Computed values

| compound | case | functional | remark | adsorption energy for molecular (undissociated) adsorption, negative if favorable [eV] |
|---|---|---|---|---|
| amorphous SiO2 surface with an OH density of 4.1 nm⁻² | pivalic acid adsorbed, 1.45 nm² supercell | rev-vdW-DF2//r2SCAN+rVV10 | not checked against measurements; one patch of a glass that a learned potential made; the slab has a lower form | -1.24 |